{"formula": "Sc3SnO", "sg": "P4/mbm", "case": "(100) surface, 9.2 Å thin film", "xc": "DFT-r2SCAN", "mean distance to the nearest neighbour [Å]": 2.316, "distance between the film's outermost nuclei [Å]": 8.572, "shortest distance between two atoms [Å]": 2.011}
{"formula": "Ti", "sg": "R-3m", "case": "(11-20) surface, 7.2 Å thin film", "xc": "DFT-r2SCAN", "mean distance to the nearest neighbour [Å]": 2.749, "distance between the film's outermost nuclei [Å]": 5.627, "shortest distance between two atoms [Å]": 2.692}
{"formula": "VB", "sg": "I41/amd", "case": "(110) surface, 4.2 Å film", "xc": "DFT-r2SCAN", "mean distance to the nearest neighbour [Å]": 1.956, "distance between the film's outermost nuclei [Å]": 3.043, "shortest distance between two atoms [Å]": 1.749}
{"formula": "Ga3BN3P", "sg": "P3m1", "case": "(11-20) surface, 7.9 Å thin film", "xc": "DFT-HSE06", "mean distance to the nearest neighbour [Å]": 1.800, "distance between the film's outermost nuclei [Å]": 6.784, "shortest distance between two atoms [Å]": 1.399}